crystal, space group, theory, remark, enthalpy of formation [eV/atom]
orthorhombic titanium molybdenum tantalum silicide (TiMo2TaSi4), Pmm2, vdW-DF2, -, -0.04
Hf3InN, Pmmm, HSE06 hybrid DFT, doubtful: it includes the strain energy of another functional's geometry, -0.81
rhombohedral HfZn3Ga3 intermetallic, R-3m, r2SCAN meta-GGA, -, -0.19
monoclinic BiLaO2S, P2_1/m, DFT-LDA, -, -2.13
orthorhombic sodium indium iodide (NaIn2I3), Immm, SCAN+rVV10, -, -0.96
tetragonal FeAuNi intermetallic, I4mm, DFT (PBEsol), -, 0.09
triclinic calcium bromide (CaBr4), P-1, r2SCAN meta-GGA, -, -1.51
tetragonal scandium copper sulfide (ScCuS2), P-42_1m, GAM, -, -0.91